{"compound": "boron nitride", "system": "Se-for-N substitution in a sheet, site fraction 1/16", "method": "DFT (PBE)", "net spin magnetization integrated over the cell [Bohr magnetons]": 1, "max. atomic spin moment m_s [Bohr magnetons]": 0.050}
{"compound": "iron sulfarsenide", "space_group": "P2₁/c", "system": "(100) surface plane, film 15.6 angstroms in thickness", "method": "DFT (r2SCAN)", "remark": "doubtful", "ionisation energy [eV]": 5.1}
{"compound": "Sn2SiGeO8", "space_group": "Immm", "method": "SevenNet-l3i5 (machine-learned potential)", "Voigt–Reuss–Hill shear modulus [GPa]": 110.7, "E_Hill [GPa]": 281.8, "highest zone-center phonon frequency of the computed cell [1/cm]": 775.0, "E_mix (ref. SnGeO₄ and SnSiO₄, both Cmmm) [meV/atom]": 5.242}
{"compound": "Hf₂Zr₃Pb", "space_group": "P6̄m2", "system": "Ti-for-Zr substitution (next to 6 Hf and 6 Zr), 16.7% Ti substitution", "method": "DFT (PBEsol)", "DOS within ~0.4 eV of E_F [states/eV per atom]": 0.944}